[r2SCAN] tetragonal iron trialuminide (FeAl3) [P4_2/mnm, No. 136], (001) face, 12.6 Å thick layer: computed minimum direct band gap = 0.279 eV
[r2SCAN+D3(BJ)] trigonal KMgSbCl6(11-20) surface [P312, No. 149], 13.4 Å thick layer: computed minimum direct band gap = 3.554 eV
[EV93] hexagonal LaHBr2 [P6_3/mmc, No. 194]: computed minimum direct band gap = 3.979 eV
[HSEsol] BaAs2Te2Se6 [P-1], (110) surface, 13.0 Å film: computed minimum direct band gap = 1.611 eV
[HSE06] La2AsSb [P63/mmc], (11-20) surface, 11.0 Å film (remark: doubtful: the gap is so narrow that the bands may be crossed or inverted): computed minimum direct band gap = 0.273 eV
[TASK] YAgSe2 [P-421m]: computed minimum direct band gap = 1.959 eV
[evGW0@r2SCAN] hexagonal ordered GaTe0.5S0.5 [P6_3mc, No. 186], ultrathin sheet, 2 monolayers: computed minimum direct band gap = 1.838 eV
[SCAN+rVV10] tetragonal Pb2OF2 [P4_2/nmc, No. 137]: computed minimum direct band gap = 3.340 eV
[HISS] Rb2AgAuH6 [I4/mmm], (100) surface, 5.8 Å film: computed minimum direct band gap = 4.383 eV
[SCAN] Pb4Se3Te [P21/m], (001) surface, 10.1 Å film: computed minimum direct band gap = 1.158 eV
[mTASK] Zr2Pd2AlSb [I-42d]: computed minimum direct band gap = 0.892 eV
[r2SCAN+D3(BJ)] orthorhombic ordered In0.5Ga0.5As(010) surface [Pmc2_1, No. 26], 21.6 Å thick layer: computed minimum direct band gap = 0.713 eV [observed: bulk In0.5Ga0.5As (alloy, F-43m): band gap = 0.75 eV]
[EV93] trigonal In2Al2AsSb3(11-20) surface [P3m1, No. 156], 8.8 Å thick layer: computed minimum direct band gap = 1.405 eV
[vdW-DF2] monoclinic MgCd5Te6(010) surface [Cm, No. 8], 20.6 Å thick layer: computed minimum direct band gap = 1.040 eV
[r2SCAN-L] monoclinic Cu2HgGeSSe3 [Cm, No. 8] (remark: doubtful: the gap is so narrow that the bands may be crossed or inverted): computed minimum direct band gap = 0.038 eV
[HSE12] trigonal Ga2Al2NP3 [P3m1, No. 156]: computed minimum direct band gap = 1.161 eV, hole effective mass (harmonic mean over directions) = 0.336 m0
[HSE06] rhombohedral CdHg4Se2Te3(11-20) surface [R3m, No. 160], 9.0 Å thick layer (remark: doubtful: the cells may differ in a second way, such as a distortion that only some of them made, so their differences needn't come from the stated change): computed minimum direct band gap = 1.422 eV
[r2SCAN] NbVO5 [P21/m]: computed minimum direct band gap = 2.377 eV
[PBEsol+D3(BJ)] BiBO3 [P21/c], (100) surface, 12.4 Å film: computed minimum direct band gap = 3.511 eV
[HSE06] MgY2GeO6 [R-3], (11-20) surface, 10.8 Å film: computed minimum direct band gap = 5.049 eV
[HSE06] tetragonal Mg2GeSe4 [I-42m, No. 121]: computed minimum direct band gap = 3.253 eV [observed: Mg2GeSe4 (orthorhombic, Pnma): band gap = 2.02 eV (single crystal)]
[HSEsol] tetragonal CsAgCl2: computed minimum direct band gap = 3.834 eV
[WC] Rb2KTcO4 [I-4], (100) surface, 12.7 Å film: computed minimum direct band gap = 0.346 eV
[HSE12s] monoclinic ordered PtS0.75Se1.25 [Pm, No. 6]: computed minimum direct band gap = 0.964 eV